Simulation summary

1. W solute at the CSL-matched Cu(111)‖Ru(0001) interface, most strongly compressed Cu site, area per solute 0.72 nm², surface cells matched 13:12, θ = 16.1°, ε(Ru) = -2.7% and -2.7%: r²SCAN (remark: not checked against measurements; an idealized interface, with no sites tried inside the Ru) solute binding energy relative to a substitutional site in bulk Cu, negative if bound -0.19 eV
2. amorphous phase of In-Ga-Zn-O with 2:1:3 cation stoichiometry, O atom (bonded to 1 In, 1 Ga and 2 Zn; 3.22 Å from the defect) at an O vacancy holding one H (charge -1; as H on metal; the missing O was bonded to 2 In, 1 Ga and 1 Zn; nearest metals In at 2.0 Å, In at 2.2 Å, Zn at 2.5 Å, Ga at 3.0 Å and Zn at 3.1 Å): HSE06 on r2SCAN geometries (remark: such values missed their lab check; a learned potential made the glass; metals trap two of the electrons, and in HSE06 such forms are almost never as stable as charge +1) ¹⁷O quadrupole coupling constant (C_Q) -3.34 MHz
3. cubic diamond (C), nearest-neighbor N_C–Mg_C pair, q = 0, point group Cs, approximately C_3v: HSE06 at r2SCAN's lattice average N–C bond length over 3 bonds to the defect N 1.479 Å
4. Si, Tiᵢ center, charge 0, spin 1, about C3v symmetry, nucleus: Si with 4 Si at 2.36 Å, 5.96 Å from the atom with the most spin, mean of 3 alike: HSE (remark: the ground state is unsure; the isotropic part lacks core polarization) ²⁹Si A-tensor principal component of least magnitude 5.52 MHz, ²⁹Si hyperfine parameter A2 (principal values ordered by magnitude) 5.73 MHz, ²⁹Si A-tensor eigenvalue of greatest magnitude 5.82 MHz
5. HfSiO4 (I41/amd), P on Si's site next to interstitial H, charge -1, spin 1/2, about C1 symmetry, nucleus: O with 1 P at 1.78 Å and 2 Hf at 2.09 to 2.23 Å, 1.78 Å from the atom with the most spin: r2SCAN on HSE06 geometries (remark: this charge is never the stable one) ¹⁷O CQ -5.02 MHz, net spin within the atom's Voronoi cell 0.091 electrons
6. Al₂SbAs (P-4m2, tetragonal), C_Sb center, atomically ordered alloy: HSE06 + a hydrogenic model with r2SCAN's band mass (remark: spin-orbit coupling matters here, and is left out; not checked against measurements) (-1/0) defect level above the top of the valence band 0.05 eV, (-1/0) defect level below the bottom of the conduction band 1.29 eV
7. WN (Pm-3m, cubic), Nb_W center: RPBE on r2SCAN geometries (remark: not checked against measurements) solution energy of Nb relative to bulk Nb and bulk W -0.83 eV
8. the aqueous cleavage of the Si-N bond of SiF3-NHCH3 (a cluster model of SiCN) by acid hydrolysis with H3O⁺, 3 further explicit waters, etchant at 1 mol/L, associative path: LC-ωPBE-D3(BJ)/SMD//B3LYP-D4 (remark: this method missed its lab check; probably too high, as the hydronium must stay beside the bond) Gibbs free energy of the product complex relative to the separated reactants at 25 °C -70.9 kJ/mol
9. uncovered (111) face of copper, intact adsorbed Zr(NEtMe)4, adsorbed at an areal density of 0.67/nm²: r2SCAN on r2SCAN+rVV10 geometries post-adsorption work function φ 3.56 eV
10. AlN, W_Al center, total magnetic moment 4 μB for q = -1 and 5 μB for q = -2: r²SCAN generalised configuration coordinate offset ΔQ between the -1 and -2 charge states 5.02 amu^½ Å, ΔR_max between charge states -1 and -2 0.33 Å
11. NbOI₂-structured NbOI₂ in the monolayer limit, +4% in-plane biaxial strain, coherent polarization reversal, lattice parameters held fixed: r2SCAN+rVV10 (remark: not checked against measurements) ferroelectric switching barrier 170.83 meV per 8-atom cell
12. amorphous phase of In-Ga-Zn-O with 2:3:1 cation stoichiometry, O atom (neighbours Ga at 1.84 Å (which has 4 O), Ga at 1.97 Å (5 O), In at 2.09 Å (6 O)), defect-free, melt-quenched sample 8, broadened by 1 eV, energy scale aligned to the experimental peak of ZnO: r2SCAN with half a core hole (remark: such values missed their lab check; a learned potential made the glass) O K-edge XANES onset energy at σ = 0.25 Mb 532.37 eV, center of gravity of the O K-edge absorption from 528 to 548 eV 538.81 eV, X-ray absorption peak energy Ep (O K edge, 1st of 2 peaks) 534.7 eV, O K-edge NEXAFS peak energy (2nd peak out of 2) 539.0 eV
13. fluorinated anatase TiO2(101), with 5.2 terminal F and 5.2 bridging F per nm², after adsorbing 6.9 HF per nm², lateral cell area of 1.16 nm²: r2SCAN+rVV10 (remark: a rebuilt layer, which a real surface needn't reach; from a provisional projection) mean ICOHP of the intact back bonds to F, O before the modification (lifted surface Ti bonded to 3 F of the added atoms) -3.51 eV, mean ICOHP of the intact back bonds to F, O after the modification (lifted surface Ti bonded to 3 F of the added atoms) -2.30 eV
14. 4H-SiC, nearest-neighbor Va_Si–P_Si pair, 4H polytype, charge -2, C1 but nearly Cs symmetry, local vibrational mode: the 3rd highest of 3 found about its light atoms, mostly of atoms other than the defect's P, in a phonon gap: HSE06 at r2SCAN's lattice (remark: its lab check passed, but had no case like this) harm. freq. 711 1/cm
15. BN, boron recoil atom, hexagonal BN structure, bonded to 3 N, 192-atom cell at 0 K, at r2SCAN+rVV10's lattice, kicked about 3° off [11-20], 33° from pointing at a bonded neighbour, on a line that passes 0.1 Å from the B atom 2.5 Å ahead: r2SCAN molecular dynamics (remark: not checked against measurements; from the kinematics of one head-on collision with a free atom) E_min of H ions to transfer Ed (any surviving defect) 248 eV, E_min of He ions to transfer Ed (any surviving defect) 98.3 eV, E_min of B ions to transfer Ed (any surviving defect) 77.5 eV, E_min of F ions to transfer Ed (any surviving defect) 83.8 eV, E_min of Ar ions to transfer Ed (any surviving defect) 116 eV, E_min of As ions to transfer Ed (any surviving defect) 176 eV
16. gaseous Rh(NMe2)3, name: tris(dimethylamido)rhodium: binary-encounter-Bethe (BEB) theory on G0W0 levels//ωB97X-D3(BJ) (remark: not checked against measurements) electron-impact ionization rate constant (Maxwellian EEDF, Te = 2 eV) 2.3e-15 m³/s, electron-impact ionization rate constant (Maxwellian EEDF, Te = 3 eV) 1.3e-14 m³/s, electron-impact ionization rate constant (Maxwellian EEDF, Te = 5 eV) 6.2e-14 m³/s, electron-impact ionization rate constant (Maxwellian EEDF, Te = 10 eV) 2.7e-13 m³/s
17. gaseous tBuNH2, name: tert-butylamine: G0W0@ωB97X-D3(BJ)//ωB97X-D3(BJ) (remark: not checked against measurements) BE of occupied level 13 (levels counted from the highest, degeneracies grouped) 22.4 eV, BE of occupied level 14 (levels counted from the highest, degeneracies grouped) 24.5 eV, BE of occupied level 15 (levels counted from the highest, degeneracies grouped) 27.9 eV
18. Rh (Fm-3m, cubic), cleavage fracture on a (111) plane decorated with Co_Rh substitutional defects, Γ_Co = 4.0 nm⁻² (1 per 4 primitive 2D cells), cell charge q = 0, cleaved between atomic planes spaced by 2.19 Å: RPBE on rescaled r2SCAN geometries (remark: not checked against measurements) Griffith work of fracture after relaxation (both fracture surfaces together) 3.66 J/m²
19. TaC (Fm-3m, cubic), freestanding 2.9-nm-thick (100)-oriented thin film, 13-atomic-layer film with current flowing along [001] at 300 K: PBEsol + non-self-consistent spin-orbit coupling on rescaled r2SCAN geometries (remark: not checked against measurements) ballistic conductance divided by width (Gb/W) 33.5 G₀/nm, G_ballistic/A 0.900 ×10¹⁵ S/m², specific ballistic conductance (G/A) divided by its bulk value 0.950, CRTA conductivity divided by the bulk value at identical τ 0.848
20. a-InGaZnO₄ surface at a coverage of 6.9 OH/nm², band of the umbrella of CH3 bonded to C (mixed with the wag of CH2 bonded to C and N; 2 modes per cell) at the reacting site before the step O-H* + O-SiH2(NEt2)* → (O)2SiH2* + HNEt2 (earlier: SiH2(NEt2)2 binds at O-H and loses NEt2 as HNEt2), lateral cell size 1.2 nm²: GGA-PBEsol (remark: such values missed their lab check in r2SCAN+rVV10; one small patch, and a learned potential made the glass) ω_harm (intensity-weighted mean) 1335 1/cm
21. H diffusion along the coincidence interface of Rh(111) with bcc Ta(110), 6:5 coincidence cell, rotation angle 19.5°, Ta strained by -0.4% and -2.4%: RPBE (remark: the same calculation in r2SCAN missed its lab check; an idealized interface; metastable, as the host can rebuild around the defect; the defect probably lies lower away from the interface) ΔE for moving the solute from its most stable bulk Rh site to the segregation site (negative = downhill) -0.11 eV
22. aqueous-phase hydrolysis of the Si-O linkage by water in the SiF₃-OSiH₃ cluster representing SiO₂, 1 further explicit water, in pure water, associative path: ωB97M-V/SMD//B3LYP-D4 (remark: this method missed its lab check; no saddle was found, so a constrained structure stands in for it) ΔE_elec of TS1 (Si-O formation) vs. separated reactants -18.3 kJ/mol
23. bilayer of HfSSe (S-Hf-Se from the bottom) in AbC CbA stacking, stacking order: bottom → top, anions: uppercase: rev-vdW-DF2 (remark: not checked against measurements) electrostatic potential difference (vacuum above minus vacuum below) -74.9 mV
24. (101)-oriented alpha-cristobalite SiO₂ with 4.9 Q3 Si-OH surface sites per nm², band of the bend of OH bonded to Al (the higher in wavenumber of 2 such; one mode per cell) at the reacting site before the step Al-O-H* + Hf(NMe2)4 → Al-O-Hf(NMe2)3* + HNMe2 (earlier: AlMe3 monomer binds at O-H and loses Me as CH4, then H2O replaces the grafted group's Me with OH, releasing CH4 (twice)), lateral cell size 1.6 nm²: rev-vdW-DF2 (remark: not checked against measurements; less sure, as it couples to atoms that were held) surface-normal component of the infrared intensity per cell 1.1 km/mol